Computed values

Q: What does RPBE//r2SCAN+rVV10 give for the reaction CuH* → Cu vacancy + CuH(g) at a top Cu atom (originally bonded to 3 Cl) on (110) surface of CuCl (1.60 nm² cell) (remark: not checked against measurements; the whole slab distorted, so it may not be the real surface)?
A: The desorption energy of the etch product is 2.23 eV.

Task: estimate the r2SCAN molecular dynamics result for the recoil ejection of O from the surface of fluorinated monoclinic HfO2(-111) with 18.3 × 10¹⁴ F atoms/cm² (kick 50° from the outward normal at a random open azimuth to the O atom, which has 3 O-Hf bonds to the surface and lies 1.84 Å below the highest atom, 1.31 nm² cell at 0 K, one trajectory after a recoil of 14.48 eV).
Answer: greatest force pulling the O back 4.73 eV/Å, rise of the O at the greatest force 1.09 Å, angle of its flight from the normal (as the O comes clear) 23 degrees, kinetic energy of its lateral motion (as the O comes clear) 0.17 eV, kinetic energy of the slab (as the O comes clear) 1.70 eV and largest displacement in the slab (as the O comes clear) 0.66 Å